Simulation summary

optB86b-vdW run on trigonal Hf1 Se1 Te1 [P3m1, #156] finished: ΔH_f = -1.07 eV atom⁻¹
DFT (r2SCAN) run on rhombohedral F6 Na1 Nb1 [R-3, #148] finished: theoretical density = 2.72 g/cc